At the HSE06 level, In substituting for Sb in AuSb in Pnma (1 in 16) shows a density of states within about 0.4 eV of the Fermi level of 0.324 states/eV per atom.
At the PBEsol level, V substituting for Cu in Cu in Fm-3m (3.7% V) shows a density of states within about 0.4 eV of the Fermi level of 0.420 states/eV per atom, a spin polarisation near the Fermi level of 19.38 %, a net spin moment of the cell of 2.385 μB and a largest spin moment on one atom of 1.760 μB.
At the SOGGA level, Ti3MoN4 in C2/m shows a density of states within about 0.4 eV of the Fermi level of 0.469 states/eV per atom.
At the OFR2 level, As_Si in tetragonal AlCuBaSi2 in I-4m2 (1/10 substitution) shows a density of states within about 0.4 eV of the Fermi level of 0.326 states/eV per atom.
According to HSE06, Sb_Si in trigonal Ag3Y3Si2Ge in P31m (1/6 substitution) has a density of states within about 0.4 eV of the Fermi level of 0.152 states/eV per atom.
According to PBEsol, Ca_Mg (next to 8 Pt and 4 Zn) in monoclinic ZnPt4Mg3 in C2/m (1/12 substitution) has a density of states within about 0.4 eV of the Fermi level of 0.256 states/eV per atom.
At the r2SCAN level, Co_Ir in tetragonal Ir2Ta2La in I4/mmm (1/10 substitution) shows a density of states within about 0.4 eV of the Fermi level of 0.590 states/eV per atom.
According to r2SCAN, Hf_Nb in tetragonal Nb4O5 in P42/nmc (1/16 substitution) has a density of states within about 0.4 eV of the Fermi level of 0.283 states/eV per atom.
According to r2SCAN, Ba4In2O in I41/amd has a density of states within about 0.4 eV of the Fermi level of 0.266 states/eV per atom.
At the rev-vdW-DF2 level, neutral Se_S in trigonal PtTaSSe3 in P3m1 (24-atom simulation cell) shows a density of states within about 0.4 eV of the Fermi level of 0.372 states/eV per atom.
According to vdW-DF2, neutral B_i in trigonal InTi2Ba3O9 in P-3m1 (30-atom simulation cell) has a density of states within about 0.4 eV of the Fermi level of 0.093 states/eV per atom, a spin polarisation near the Fermi level of 13.64 %, a net spin moment of the cell of 1 μB and a largest spin moment on one atom of 0.572 μB.
According to LDA, β-MoB2 has a density of states within about 0.4 eV of the Fermi level of 0.293 states/eV per atom.
At the r²SCAN+rVV10 level, neutral Zn_Sn in hexagonal Sn2Zn3CuPt in P63/mmc (42-atom simulation cell) shows a density of states within about 0.4 eV of the Fermi level of 0.239 states/eV per atom.
At the PBEsol level, Sc substituting for Y in La3YSb4 in Cmmm (1 in 4) shows a density of states within about 0.4 eV of the Fermi level of 0.203 states/eV per atom.
At the PBEsol level, Sb_Sn in tetragonal SnScMg2 in P4/mmm (1/8 substitution) shows a density of states within about 0.4 eV of the Fermi level of 0.423 states/eV per atom.
According to r2SCAN, cubic Sc3SiC in Pm-3m has a density of states within about 0.4 eV of the Fermi level of 0.417 states/eV per atom.
At the r2SCAN level, Zr substituting for La (next to 4 Cu, 10 Ge and 1 Pt) in La2PtCuGe4 in C2 (1 in 8) shows a density of states within about 0.4 eV of the Fermi level of 0.328 states/eV per atom.
According to r2SCAN, Ga substituting for As (4-fold site) in CaPdAs2 in P21/m (1 in 16) has a density of states within about 0.4 eV of the Fermi level of 0.337 states/eV per atom.
At the HISS level, neutral H_i in orthorhombic CoScP in Pnma (24-atom simulation cell) shows a density of states within about 0.4 eV of the Fermi level of 0.389 states/eV per atom.
At the r2SCAN level, Hg_Al (next to 8 Al and 4 W) in tetragonal Al5RuW2 in P4/mmm (1/20 substitution) shows a density of states within about 0.4 eV of the Fermi level of 0.546 states/eV per atom.
At the HSE06 level, Zr substituting for Ta in HfTa2Nb3N6 in P-6m2 (1 in 8) shows a density of states within about 0.4 eV of the Fermi level of 0.156 states/eV per atom.
According to OFR2, monoclinic Pt4NbTa3Si4 in Pm has a density of states within about 0.4 eV of the Fermi level of 0.523 states/eV per atom.
According to MGGAC, trigonal Ti3ZrC2S2 in P3m1 has a density of states within about 0.4 eV of the Fermi level of 0.295 states/eV per atom.
According to r²SCAN+D3(BJ), Al_Ge in trigonal Hf3GeCN in P-3m1 (1/6 substitution) has a density of states within about 0.4 eV of the Fermi level of 0.274 states/eV per atom.